DFT results

a-CaMgSi2O6, reaction Mg-O + NH3 → Mg-NH2 + H-O of one molecule with one Mg-O bond, one representative 1.99 Å Mg–O bond, attacked Mg bonded to 5 O, leaving O bonded to 1 Si, 1 Mg and 1 Ca at 101° and 114° to the bond
functional: rev-vdW-DF2 on r2SCAN+rVV10 geometries
remark: barely checked against measurements; a learned potential made the glass; other bonds change too; probably about 0.2 eV too low, to judge by coupled cluster on molecules; the search is unsure in glasses with a metal; the product is barely a minimum
transition state energy ETS (referenced to the free gas and pristine glass): 2.01 eV

a bilayer of H-MoSeTe (Se-Mo-Te from the bottom) sliding from AbA BcB to AbA CaC stacking, sites lettered from the bottom, anions in capitals
functional: rev-vdW-DF2
remark: not checked against measurements; sensitive to the choice of valence shells
interlayer binding energy (in AbA BcB stacking): 23.60 meV/Å²
sliding barrier out of AbA BcB stacking: 24.42 meV per unit cell
sliding barrier per area (out of AbA BcB stacking): 2.427 meV/Å²
activation energy for sliding away from AbA CaC stacking: 15.11 meV per unit cell
peak interlayer shear stress (out of AbA BcB stacking): 594 MPa

isolated Co adatom on Cu(100) with 25% Zn in the top layer
functional: transition-state theory on PBEsol with r2SCAN+rVV10's prefactor
remark: not checked against measurements; the added element's arrangement is assumed; the prefactor is assumed, and may be tenfold off
rate constant kex(25 °C) per path for exchange with a surface atom: 7.9 s⁻¹
rate constant kex(100 °C) per path for exchange with a surface atom: 1800 s⁻¹
rate constant kex(250 °C) per path for exchange with a surface atom: 830000 s⁻¹
rate constant kex(400 °C) per path for exchange with a surface atom: 2.5e+07 s⁻¹

bare monoclinic-phase ZrO2 (-111) substrate, C atom (bonded to 2 H, C and Al; C-C 1.54 Å, C-Al 1.98 Å) of intact adsorbed AlEt3, coverage = 0.75/nm2
functional: PBEsol ΔSCF on r2SCAN+rVV10 geometries
remark: its lab check passed, but had no case like this
C 1s core ionization energy (relative to the vacuum level of the surface with no adsorbate, calibrated using one experimental peak): 288.13 eV

TiN(111) with a full NH adlayer extending the nitrogen sublattice, intact adsorbed HfCl4, coverage = 1.08/nm2
functional: r2SCAN on r2SCAN+rVV10 geometries
remark: an idealized termination
work function after adsorption: 5.77 eV

amorphous Si2N2O with 1.7 NH2, 3.4 OH and 3.4 NH per nm², etch step (*NH)2(*O)SiF + H2O(g) → (*NH)2SiF(OH) + *OH (H2O breaking the Si-O back bond), at the Si that starts bonded to F at 1.59, O at 1.64, N at 1.69 and N at 1.71 Å, whose 1.64 Å bond breaks, 1.18 nm² cell
functional: r2SCAN+rVV10
remark: not checked against measurements; its edge-sharing tetrahedra may be unusually reactive; one patch of a glass that a learned potential made; one site of one small amorphous model; the surface is metastable, as it has a lower form
product energy relative to the separated reactants: -0.61 eV

amorphous In-Zn oxide (In:Zn = 1:3), O atom (bonded to 1 In and 3 Zn; 3.80 Å from the defect) at an O vacancy (charge 0; the missing O was bonded to 2 In and 1 Zn; nearest metals In at 2.0 Å, In at 2.1 Å, Zn at 2.6 Å, Zn at 2.8 Å and Zn at 3.4 Å)
functional: r2SCAN meta-GGA
remark: not checked against measurements; a learned potential made the glass; it may ionize in a larger cell; with the core hole its sign may differ
initial-state chemical shift of the O 1s binding energy from its mean in the defect-free film: 0.12 eV
defect-induced initial-state shift in the O 1s binding energy of the same atom: -0.10 eV

non-crystalline In–Ga–Zn oxide with [In]:[Ga]:[Zn] = 2:1:3, O atom (bonded to 1 In and 2 Zn; to 2 In and 2 Zn without the defect; 2.50 Å from the defect) at an O vacancy (charge +2; the missing O was bonded to 1 Ga and 3 Zn; nearest metals Zn at 2.3 Å, Zn at 2.4 Å, Zn at 2.6 Å, Ga at 3.0 Å and Zn at 3.4 Å)
functional: HSE06 on r2SCAN geometries
remark: such values missed their lab check; a learned potential made the glass
¹⁷O QCC (C_Q): 5.57 MHz